Simulation summary

| compound | theory | height of Mg above the clean surface's top atoms [Å] | displacement of Mg from the lattice site [Å] | distance from Mg to the nearest Ru [Å] | Bader charge of Mg [e] | largest displacement of a host atom [Å] |
|---|---|---|---|---|---|---|
| one Mg atom filling a monovacancy 2.3 Å beneath the Ru(10-11) surface | rev-vdW-DF2 | -2.31 | 0.03 | 2.65 | 1.51 | 0.09 |